Computed values

Pt4Y5 (C2/m)
functional: DFT-r2SCAN
mean separation ⟨d⟩ between yttrium and its 4 closest neighbors: 2.932 Å

Al3GaY3N7 (Cm)
functional: DFT-HSE06
mean separation ⟨d⟩ between yttrium and its 4 closest neighbors: 2.223 Å